First-principles data

Cd2HgZnTe4 (I-4), neutral Te-on-Hg antisite, 40-atom cell, from the pure elements / MS2 (remark: doubtful: it includes the strain energy of another functional's geometry) / energy of formation: 1.52 eV
MgS (P3m1), neutral S-on-Mg antisite (site 7 of 8), 64-atom cell, Mg-rich / MS2 (remark: doubtful: it includes the strain energy of another functional's geometry) / energy of formation: 8.63 eV
LaYAl2O6 (R32), V_Al⁰ defect, 40-atom cell, μi = μi(pure element) / r2SCAN / energy of formation: 12.84 eV
ordered In0.75Ga0.25P0.25As0.75 (R3m), In_P⁰ defect, 32-atom cell, μi = μi(pure element) / LDA (remark: doubtful: it includes the strain energy of another functional's geometry) / energy of formation: 1.18 eV
zinc-blende aluminum phosphide, P_Al⁰ defect, P-rich case, periodic cell with 54 atoms / PBEsol (remark: doubtful) / energy of formation: 1.58 eV
SiGe2N4 (P21/m), V_Ge⁰ defect (site 1 of 2), 28-atom cell, μi = μi(pure element) / PBE (remark: doubtful: it includes the strain energy of another functional's geometry) / energy of formation: 8.16 eV
ordered Hf0.25Zr0.5Ti0.25O2 (I-42m), Hf_Zr⁰ defect, 24-atom cell, μi = μi(pure element) / PBEsol (remark: doubtful) / energy of formation: -0.07 eV
ordered ZnS0.5Se0.5 (P3m1), V_Se⁰ defect (site 2 of 3), 36-atom cell, μi = μi(pure element) / PET-OMat-S (machine-learned potential) / energy of formation: 3.35 eV
Sb2OTe2 (C2/m), V_O⁰ defect, 30-atom cell, μi = μi(pure element) / PBE+D3(BJ) / energy of formation: 3.22 eV
ordered AlP0.8As0.2 (I-4), Al_i⁰ defect, 40-atom cell, μi = μi(pure element) / r2SCAN / energy of formation: 4.46 eV
ordered W0.5Mo0.5N (P3m1), V_N⁰ defect (next to 3 Mo and 1 W), 36-atom cell, μi = μi(pure element) / PBEsol / energy of formation: 1.53 eV
CuAu-ordered In0.5Ga0.5Sb, V_In⁰ defect, 32-atom cell, μi = μi(pure element) / LDA (remark: doubtful: it includes the strain energy of another functional's geometry) / energy of formation: 2.84 eV
ZrTe5, neutral Te vacancy (next to 1 Te and 2 Zr) in a sheet, 36-atom cell, Zr-rich / r2SCAN (remark: doubtful: it includes the strain energy of another functional's geometry) / energy of formation: 0.11 eV
diiron boride (Fe2B) (I4/mcm), V_Fe⁰ defect, B-rich case, periodic cell with 24 atoms / r2SCAN (remark: doubtful: it includes the strain energy of another functional's geometry) / energy of formation: 1.43 eV
tungsten carbide (WC) (R3m), V_C⁰ defect (site 1 of 2), C-rich case, periodic cell with 28 atoms / PET-MAD-S 1.6 (machine-learned potential) (remark: doubtful: it includes the strain energy of another functional's geometry) / energy of formation: -0.39 eV
InGa3Al2Sb6 (P3m1), V_Ga⁰ defect (site 2 of 3), 36-atom cell, μi = μi(pure element) / PBEsol (remark: doubtful) / energy of formation: 1.98 eV